DFT results

When rock-salt VN (space group Fm-3m) is calculated with r²SCAN+rVV10//rev-vdW-DF2 (remark: not checked against measurements; has imaginary modes), the formation free energy at 200 °C including harmonic vibrational contributions, with solid V and N$_{2}$ gas at 1 bar as reference states is -1.060 eV/atom, the formation free energy at 300 °C including harmonic vibrational contributions, with solid V and N$_{2}$ gas at 1 bar as reference states is -1.024 eV/atom and the formation free energy at 400 °C including harmonic vibrational contributions, with solid V and N$_{2}$ gas at 1 bar as reference states is -0.989 eV/atom.
When IrF$_{4}$ (space group Fdd2) is calculated with RPBE//rev-vdW-DF2 (remark: not checked against measurements; open d shells are described poorly without a U), the formation free energy at 200 °C including harmonic vibrational contributions, with solid Ir and F$_{2}$ gas at 1 bar as reference states is -0.942 eV/atom, the formation free energy at 300 °C including harmonic vibrational contributions, with solid Ir and F$_{2}$ gas at 1 bar as reference states is -0.879 eV/atom and the formation free energy at 400 °C including harmonic vibrational contributions, with solid Ir and F$_{2}$ gas at 1 bar as reference states is -0.816 eV/atom.
When B2 RuAl is calculated with RPBE//rev-vdW-DF2 (remark: not checked against measurements), the ΔG$_{f}$(200 °C), harmonic approximation is -0.620 eV/atom, the ΔG$_{f}$(300 °C), harmonic approximation is -0.617 eV/atom and the ΔG$_{f}$(400 °C), harmonic approximation is -0.614 eV/atom.